DFT results

## reaction Ru(EtCp)2(g) + 5 CH3CH2OH(g) → Ru(s) + 5 CH3CHO(g) + 7 C2H4(g)
optB88-vdW//rev-vdW-DF2 results
remark: this method missed its lab check, putting depositions too far uphill
ΔE_elec of reaction: 6.30 eV
ΔG_rxn (200 °C, each gas at 1 bar): 0.43 eV
ΔG_rxn (300 °C, each gas at 1 bar): -0.61 eV
ΔG_rxn (400 °C, each gas at 1 bar): -1.65 eV

## reaction Mo((CH3)3CN)2(N(CH3)2)2(g) + 16/3 O3(g) → Mo(s) + 12 CO(g) + 15 H2(g) + 4 NO(g)
rev-vdW-DF2 results
remark: this method missed its lab check, putting depositions too far uphill
ΔE_elec of reaction: -6.45 eV
ΔG_rxn (200 °C, each gas at 1 bar): -26.46 eV
ΔG_rxn (300 °C, each gas at 1 bar): -29.88 eV
ΔG_rxn (400 °C, each gas at 1 bar): -33.31 eV